HfCo6Si6 (P6/mmm, No. 191), (10-11)-oriented surface, 3.7 Å slab by r2SCAN meta-GGA -> work function 4.8 eV
MnSi2, (001)-oriented film, ca. 15 Å thick, outermost silicon exchanged for gold by DFT (PBEsol) -> work function 4.9 eV
Mg2YPd (Cmcm, No. 63), (001)-oriented surface, 8.2 Å slab by HSE06 hybrid DFT -> work function 3.2 eV
RuPt3 (P4/mmm, No. 123), (110)-oriented surface, 7.7 Å slab by HSE06 hybrid DFT -> work function 5.6 eV
TaH2 (Fm-3m, No. 225), (111)-oriented surface, 15.6 Å slab by HSE06 hybrid DFT -> work function 4.0 eV
Nb8W (I4/mmm), (110) surface, 13.8 Å film by HSE06 hybrid DFT -> work function 4.7 eV
L10 AuCu (P4/mmm), (101) surface, 15.5 Å film by r2SCAN+SOC -> work function 5.0 eV
FePdNi4 (C2/m), (100) surface, 11.3 Å film by DFT (PBEsol) -> work function 4.6 eV
Sr3Mg2 (P4/mmm, No. 123), (101)-oriented surface, 12.3 Å slab by DFT (PBEsol) -> work function 2.8 eV
OsTe2 (Pnnm, No. 58), (100)-oriented surface, 21.1 Å slab by DFT (PBEsol) -> work function 4.6 eV
PdAuAg4 (C2/m, No. 12), (100)-oriented surface, 8.5 Å slab by HSE06 hybrid DFT -> work function 4.0 eV
CaLaPd4Ga2 (P-6m2), (11-20) surface, 8.7 Å film by DFT (PBEsol) -> work function 3.7 eV
HfGe2 (P6222, No. 180), (0001)-oriented surface, 11.6 Å slab by r2SCAN+SOC -> work function 3.8 eV
CoPt2 (I4/mmm, No. 139), (110)-oriented surface, 5.7 Å slab by HSE03 -> work function 5.1 eV
Sr2La4Sn3O2 (I4/mmm, No. 139), (101)-oriented surface, 4.8 Å slab by DFT (PBEsol) -> work function 2.3 eV
SrLa4Ag5 (P4/mmm, No. 123), (110)-oriented surface, 5.3 Å slab by r2SCAN meta-GGA (remark: doubtful: the cells may differ in a second way, such as a distortion that only some of them made, so their differences needn't come from the stated change) -> work function 2.8 eV
CoNiCu2 (R-3m, No. 166), (11-20)-oriented surface, 3.7 Å slab by r2SCAN meta-GGA -> work function 4.5 eV
CaY2Ag6 (P6/mmm, No. 191), (10-10)-oriented surface, 21.0 Å slab by r2SCAN+SOC -> work function 3.8 eV
NiCu2 (P-3m1, No. 164), (0001)-oriented surface, 12.2 Å slab by r2SCAN+rVV10 (remark: doubtful) -> work function 5.0 eV
Co5Pd2 (C2/m, No. 12), (001)-oriented surface, 15.1 Å slab by HSE06 hybrid DFT -> work function 4.2 eV
LaNiIn (P-62m), (10-10) surface, 6.4 Å film by HSE06 hybrid DFT -> work function 2.6 eV
NbW2Mo (Immm, No. 71), (010)-oriented surface, 9.0 Å slab by HISS -> work function 4.7 eV
Ta5Ga3, (100)-oriented film, ca. 10 Å thick, outermost gallium exchanged for indium by DFT (PBEsol) -> work function 4.4 eV
Hf2NbCN2 (I4mm, No. 107), (110)-oriented surface, 4.5 Å slab by r2SCAN+D3(BJ)-ATM+SOC -> work function 2.6 eV
Zr2VS4Te2, Bi substituting for Te (next to 2 V and 1 Zr) in a sheet, 1 in 6 by DFT (PBEsol) (remark: doubtful) -> work function 5.2 eV
Mo2ReS5Te (Cm, No. 8), two-dimensional crystal, 2 monolayers by vdW-DF-C09 (remark: doubtful) -> work function 4.8 eV
Ag4CuIn (P3m1, No. 156), (11-20)-oriented surface, 4.4 Å slab by AM05 (remark: doubtful) -> work function 4.2 eV
Sc5RhGa4 (P4/mmm, No. 123), (110)-oriented surface, 7.0 Å slab by HSE06 hybrid DFT -> work function 4.0 eV
PtPd6Au2 (C2/m), (100) surface, 8.3 Å film by r2SCAN+SOC -> work function 5.0 eV
Ti4C2O (C2/m), (001) surface, 9.2 Å film by DFT (PBEsol) -> work function 4.4 eV
BaMgAgGe2 (I-4m2, No. 119), (100)-oriented surface, 4.5 Å slab by DFT (PBEsol) -> work function 2.9 eV
CrIr2Rh (Ama2, No. 40), (010)-oriented surface, 9.3 Å slab by MS-B86bl -> work function 5.0 eV